Computed values

## O-Hf3 dangling bond near the amorphous-HfO₂/monolayer-WS₂ heterointerface, 1.8 Å into the amorphous HfO2 from interface 1, total charge 0, reaction: O-H + H′2 → O-H′ + HH′
HSE06+D3(BJ) results
remark: one path at one site in one model; an end point may not be fully relaxed; more than one step, with one saddle converged; not checked against measurements
energy of the transition state relative to the final state: 1.06 eV